## orthorhombic Y2ZrO5 [Pnma], uniaxially strained by +3% along [001], zero transverse strain
DFT-PBEsol results
remark: doubtful
hole effective mass (harmonic mean over directions): 5.601 m_e

## InVO4 [I41/a], +1.5% uniaxial strain along [110]
DFT-PBEsol results
remark: doubtful
hole effective mass (harmonic mean over directions): 1.958 m_e

## trigonal W2MoO9 [P-3m1], biaxial ε_∥ = -0.75%, (0001) plane
HSE06@PBE results
theoretical electronic band gap: 1.94 eV

## tetragonal ZnSe [P4/nmm], biaxial ε_∥ = -3%, (001) plane
PBE+D3(BJ) results
lattice parameter along the a axis: 3.950 Å
c-axis lattice parameter: 5.436 Å
mass density: 5.652 g cm⁻³
mean nearest-neighbor separation: 2.504 Å
shortest Zn nearest-neighbour distance: 2.504 Å
maximum distance from Zn to its first-shell neighbors: 2.504 Å
experiment: unstrained ZnSe (cubic, F-43m): density = 5.26 g/cm³

## SiO2 [P6222], at 4 GPa
DFT-r2SCAN results
remark: doubtful
hole effective mass (harmonic mean over directions): 3.000 m_e

## cubic LaYTi2O6 [Fm-3m]
SevenNet-0 (machine-learned potential) results
mean atomic volume: 12.1 Å3/atom

## monoclinic TaWTi6C8 [P2/m], uniaxial strain ∥ [010]: -2.25%
GFN1-xTB (tight binding) results
ΔE vs. the undeformed cell: 5.985 meV per atom
tension-positive uniaxial stress: -9.399 GPa

## rhombohedral Al4NPSb2 [R3m]
PET-OMat-S (machine-learned potential) results
formation energy: -0.17 eV/atom

## monoclinic HfPtTe4 [P2/m]
rev-vdW-DF2 results
mean atomic volume: 28.3 Å3/atom

## In4Se3S [P3m1]
PBE+D3(BJ) results
hole effective mass (harmonic mean over directions): 0.148 m_e
G_VRH: 16.00 GPa
Hill-averaged Young's modulus: 40.49 GPa
c11: 67.35 GPa
c12: 23.44 GPa

## orthorhombic Ag3Zn3CdSn [Pmm2], biaxial ε_∥ = +1.6%, (100) plane
DFT-PBEsol results
maximum distance from Sn to its first-shell neighbors: 3.356 Å
lattice strain perpendicular to the (100) planes: -2.527 %

## orthorhombic MgZnSnSe4 [Aem2]
PET-OMAD-S+D3(BJ) (machine-learned potential) results
shear sound speed (polycrystalline): 1.783 km/s
elastic Debye temperature θ_D: 203.2 K